First-principles data

The (112) surface of Ta2Si [I4/mcm] was studied in DFT-r2SCAN, where its work function equals 4.08 eV.